Computed values

GGA-PBEsol run on Al-Ag-Cu compound AlAgCu2 (space group P2/m), Au(Ag), doped with 25% gold finished: density of states within about 0.4 eV of the Fermi level = 0.271 states/eV per atom
PET-OMAD-S (machine-learned potential) run on 4H-ZnS (space group P63mc), (10-10) surface, 13.3 Å film finished: surface energy = 0.6 J/m2
GGA-PBEsol run on Rb2CaSnCl5Br (space group Amm2) (remark: doubtful: the cell and its end members may not have kept one structure) finished: energy of mixing from Rb2Ca2Cl5Br and Rb2Sn2Cl5Br in the Cmmm structure = 12.63 meV/atom
r²SCAN run on TaW2MoN4 (space group P3m1), (11-20) surface, 7.2 Å film (remark: doubtful: it includes the strain energy of another functional's geometry) finished: surface energy = 2.7 J/m2
GGA-PBEsol run on ordered Ga0.5Al0.5N (space group Cm), V(Ga)⁰ (site 2 of 3), 24-atom simulation cell (remark: doubtful) finished: net spin moment of the cell = 1 μB
PBE+D3(BJ) run on ordered Mg0.125Cd0.125Zn0.75O (space group Cm) finished: volume = 13 Å³/atom
r²SCAN run on α-tin monosulfide (010), 8.0 Å slab (remark: doubtful: it includes the strain energy of another functional's geometry) finished: surface energy = 0.4 J/m2
LDA run on Dy-La-Cd-Zn compound DyLaCdZn (space group F-43m), (110) slab, 5.2 Å slab finished: theoretical band gap = 0.0 eV
GGA-PBEsol run on TiWO5 (space group Pmn21), (100) surface, 5.7 Å film finished: electron affinity = 5.4 eV
LDA run on Ta3B2 (tantalum boride) (space group P4/mbm), C(i)⁰, supercell of 30 atoms, under boron-rich conditions (remark: doubtful: it includes the strain energy of another functional's geometry) finished: defect formation energy = 1.4 eV
rev-vdW-DF2 run on ordered K0.5Li1.5TlI1.5Br1.5 (space group Cm) (remark: doubtful: it includes the strain energy of another functional's geometry) finished: energy of mixing from TlLiIBr and KLiIBr in the R3m structure = -0.042 meV/atom
r²SCAN+D3(BJ)-ATM run on La-Sc compound La3Sc (space group Imm2), (100) slab, 3.6 Å slab finished: work function = 2.6 eV